Task: estimate the PBEsol result for a neutral tellurium-on-iridium antisite defect (TeIr) (site 1 of 3) in Ir3 Se4 Te4 (space group P-1) (periodic cell with 33 atoms).
Answer: mean density of states in a window of roughly ±0.4 eV centred on EF 0.372 states/eV per atom

Q: What does r²SCAN give for Cs2 I1 N1 O8 (space group I-4m2) (remark: doubtful: the average over energy may be far from the value at the Fermi level itself, and can even change the other way)?
A: The mean density of states in a window of roughly ±0.4 eV centred on EF is 0.640 states/eV per atom.

Q: What does B3LYP give for a neutral iodine vacancy defect (VI) in As1 I1 Mg2 (space group P3m1) (periodic cell with 36 atoms)?
A: The calculated largest gap near EF is 1.127 eV, the calculated energy separation between the highest filled and lowest empty states is 0.851 eV, the total magnetic moment per cell is 1 μ_B and the maximum local spin moment is 0.061 μ_B.

Task: estimate the PBE result for NaBaInGa2P4 (space group P-42m) (remark: doubtful: the cell and its end members may not have kept one structure).
Answer: mixing enthalpy with respect to P-43m NaBaIn3P4 and P-43m NaBaGa3P4 -12.73 meV atom⁻¹